Compound  Symmetry  Functional  Result
CoSn₂F₁₁  Ibam  r2SCAN+U  E_hull 118 meV per atom; crystallographic density Dx 4.57 g/cm³; SOC-corrected formation energy -2.372 eV/atom
MnFeSn₄  I4/mcm  r2SCAN meta-GGA  Sn 5p orbital occupancy per atom 2.7; Sn 5p-band center vs. EF (occupied states) -3.63 eV
BaY₆Si₃B₆O₂₄F₂  P3m1  r2SCAN meta-GGA  zz component of the B electric-field-gradient tensor in its principal axis system -0.68 ×10²¹ V/m²; asymmetry parameter η of the B EFG tensor 0.96; size of the B NMR quadrupolar coupling CQ 0.666 MHz; highest pure quadrupole resonance frequency of boron 0.380 MHz
C₆H₄BO₂Cl  C2/c  r2SCAN+rVV10  elastic constant C46 0.8 GPa
Ba2LaTeO6  C2/m  r2SCAN meta-GGA  Te 5s orbital occupancy per atom 1.2; Te 5s-band center vs. EF (occupied states) -9.97 eV; Te 5p orbital occupancy per atom 1.5; Te 5p-band center vs. EF (occupied states) -7.10 eV; O 2p orbital occupancy per atom 5.0; O 2p-band center vs. EF (occupied states) -4.42 eV
Ti₅Ga₂Sn  I4/mcm  r2SCAN meta-GGA  net spin moment 0.56 μ_B/atom
CsCaMnCl6  C2  r2SCAN+U+rVV10  electron effective mass for density of states calculations 8.0 m0; effective DOS Nc (T = 300 K) 5.7e+20 cm^-3; E(next same-spin CB) − E(lowest CB) 4.62 eV; absolute energy difference between the majority- and minority-spin conduction band edges 2.59 eV; mh* 19 m0; hole DOS effective mass 8.7 m0
K2LiGdCl6  Fm-3m  r2SCAN+rVV10  NV (300 K) 5.5e+20 cm^-3; energy separation to the next valence band of the same spin 0.00 eV; depth of the opposite-spin valence-band top below the VBM 0.00 eV
Sc3Sn2  P4/mbm  r2SCAN meta-GGA  average imaginary part of the interband relative permittivity (800–2500 nm) 24
NaC₃H₂O₃N₃·H₂O  P-1  r2SCAN+rVV10  hole DOS effective mass 18 m0; NV (300 K) 1.9e+21 cm^-3; valence-band separation Ev1 − Ev2 0.01 eV
Zr₆MnSe₂  P-62m  r2SCAN meta-GGA  minimum Zr–Mn interatomic distance 2.60 angstrom; minimum Zr–Se interatomic distance 2.87 angstrom
Ti₂FePdBi₂  I-42d  r2SCAN meta-GGA  computed band-gap energy 0.14 eV
InV(BF₄)F₂  P1  r2SCAN+U+rVV10  size of the V NMR quadrupolar coupling CQ 4.81 MHz; highest pure quadrupole resonance frequency of vanadium 1.02 MHz; zz component of the B electric-field-gradient tensor in its principal axis system 0.192 ×10²¹ V/m²; asymmetry parameter η of the B EFG tensor 0.42; size of the B NMR quadrupolar coupling CQ 0.188 MHz; highest pure quadrupole resonance frequency of boron 0.097 MHz
Fr₂NaCoH₆  P-3m1  r2SCAN meta-GGA  in-plane (ab) hole effective mass 27 m0
CaPtGe₂Si  I4mm  r2SCAN meta-GGA  computed band gap with SOC 0.00 eV
Sr2Rh3As4  P4mm  r2SCAN meta-GGA  enthalpy of formation -0.86 eV/atom